magnesium-doped ZrO₂ in the polar Pca2_1 phase, Mg on 3.12% of cation sites with compensating V_O on 1.56% of O sites, film orientation (111), biaxial strain -1%, alloy model: one Zr₃₁MgO₆₃ SQS, domain state: single, tensor axes: 1 = long axis, 3 = P direction from the fluorite reference | DFT-r2SCAN (remark: not checked against measurements) | piezoelectric stress constant e33 -1.51 C m⁻² | piezoelectric stress constant e31 -1.55 C m⁻² | piezoelectric stress constant e32 -1.85 C m⁻² | piezoelectric stress constant e15 -0.26 C m⁻² | piezoelectric stress constant e24 0.71 C m⁻²
low quartz (silicon dioxide), Ir substitutional on Si, charge +2, spin 1/2, about C2 symmetry, nucleus: O with 1 Si at 1.74 Å and 1 Ir at 1.77 Å, 1.77 Å from the atom with the most spin, mean of 2 alike | r²SCAN on HSE06 geometries | ¹⁷O nuclear quadrupole coupling e²Qq/h -6.76 MHz | spin density integrated over the atom's Voronoi cell 0.116 electrons
Cu₂O(100) surface bearing 5.6 bridging OH groups per nm², representing the native oxide of copper, reaction O-H* + Ru(tmm)(CO)3 → O-Ru(CO)3(tmm·H)* (Ru(tmm)(CO)3 = tricarbonyl(trimethylenemethane)ruthenium) at a full inhibitor layer of aniline (bound by aniline + OH* → C6H6N* + H2O; 4.2 per nm²), less one molecule per cell,, A = 1.43 nm² per cell | r²SCAN+rVV10 (remark: not checked against measurements) | ΔE_rxn (separated reactants → adsorbed products) 0.39 eV
CNH₂ adsorbed on the Al-terminated (110) surface of γ-TiAl | rev-vdW-DF2 | q_Bader(ads) -1.87 e | work-function difference between the surface with and without the adsorbate, one adsorbate per 1.37 nm² -0.39 eV | highest harmonic wavenumber of the adsorbate 3340 cm^-1
the gas-phase dissociative ionization e⁻ + SnCp2 → SnCp⁺ + Cp + 2 e⁻ | ωB97M-V//ωB97X-D3(BJ) (remark: not checked against measurements) | thermochemical threshold E_th(0 K) 7.82 eV
the reaction Rh(C2H5)F5* + H* → RhF5* + C2H6* on Rh(111) | r²SCAN+rVV10//rev-vdW-DF2 (remark: the same calculation in rev-vdW-DF2 missed its lab check; the energy of spin polarization is rev-vdW-DF2's; only an estimate, as no saddle converged; the slab's lower magnetic state isn't used) | activation barrier from reactants adsorbed at infinite separation 1.48 eV
gas-phase dissociative ionization e⁻ + MoCpH2 → MoCpH⁺ + H + 2 e⁻ | ωB97M-V//ωB97X-D3(BJ) (remark: not checked against measurements) | thermochemical threshold E_th(0 K) 9.14 eV
Ge vacancy near the heterointerface of Si₀.₇₅Ge₀.₂₅ coherently grown on Si(001), 0.7 Å into the Si0.75Ge0.25 from interface 1, at a site bonded to 4 Si, Fermi level at the VBM of Si0.75Ge0.25, against Ge | HISS (remark: one site in one model; a nearby site is lower; a lower state of another sort isn't counted; not checked against measurements) | formation energy of the +2 charge state 4.59 eV | formation energy of the +1 charge state 4.51 eV | formation energy of the 0 charge state 4.56 eV
Sc-doped monoclinic HfO₂ (P21/c) with Sc on 6.25% of cation sites and charge-compensating vacancies on 1.56% of O sites, -3% biaxial strain relative to the polar phase's (001) plane, lowest-energy orientation for this phase, one Hf₃₀Sc₂O₆₃ SQS cell | DFT (LDA) (remark: not checked against measurements) | average clamped static dielectric constant 16.3 | clamped out-of-plane static dielectric constant with the long axis normal to the film and the 2-fold axis in-plane 14.3 | average high-frequency dielectric constant ε_∞ 5.01 | lowest principal low-frequency permittivity at constant strain, electronic plus ionic 14.0 | intermediate principal value of the clamped static dielectric tensor 17.0 | greatest principal value of the static relative permittivity tensor at zero strain change 18.0
solid Zn4(OCH2tBu)4(Et)4, molecular crystal, space group P42/n, 2 formula units per primitive cell | rev-vdW-DF2 | ⟨Zn–C⟩ 1.965 Å | ⟨Zn–O⟩ 2.099 Å | shortest intermolecular H···H distance 2.15 Å | shortest intermolecular d(C···H) 2.95 Å | shortest intermolecular C···C distance 3.80 Å
a-Al₂O₃ slab with 7.2 surface OH per nm², reaction [C3H7O]* + MoO2Cl2 → Cl* + [C3H7O]MoO2Cl at a full inhibitor layer of isopropanol (bound by iPrOH + OH* → C3H7O* + H2O; 3.6 per nm²), A = 1.11 nm² per cell | ωB97M-V//r²SCAN+rVV10 (remark: not checked against measurements; one patch of a glass that a learned potential made; the slab has a lower form) | overall reaction energy, separated reactants to separated products 0.24 eV
amorphous In-Ga-Zn oxide (In:Ga:Zn = 2:1:3), O atom (bonded to 4 In; 3.50 Å from the defect) at interstitial H (charge -1; as a hydroxyl; nearest metals Zn at 2.4 Å, Ga at 2.5 Å, In at 2.7 Å, In at 2.7 Å and In at 2.7 Å) | DFT-r2SCAN (remark: not checked against measurements; a learned potential made the glass; metals trap two of the electrons, and in HSE06 such forms are almost never as stable as charge +1; includes a lasting rearrangement of the glass; without the cell's charged background, about 0.2 eV higher per unit of positive charge; with the core hole its sign may differ) | O 1s binding energy shift without final-state effects, relative to the O average in the defect-free film 0.43 eV | O 1s BE shift (initial state only, same atom, defective minus pristine) 0.36 eV